DFT results

formula, space group, system, theory, remark, conduction-band effective mass [m₀]
Na2CaSe2, "Ibam, no. 72", -, mBJ, -, 0.42
BSbO4, "I41/amd, no. 141", -, DFT-LDA, -, 0.26
ordered ZnTe0.25Se0.75, "P-43m, no. 215", pressurized to 4 GPa, GGA-PBE, -, 0.10
Se, "P3121, no. 152", "uniaxial strain ∥ [11-20]: +2%, transverse dimensions constant", PBE+D3(BJ), -, 0.11
Ca2TiSnO6, "P4/mmm, no. 123", -, SCAN, doubtful, 1.87
ordered W0.5Mo0.5Se2, "P-6m2, no. 187", under biaxial strain of +1% in the (0001) plane, PBE+D3(BJ), -, 0.52
ordered PbZr0.5Hf0.5O3, "R3m, no. 160", +1.6% [0001] uniaxial strain, DFT-LDA, -, 0.33
Ba3Ti2SnO9, "P4/mmm, no. 123", pressurized to 12 GPa, optB88-vdW, -, 0.62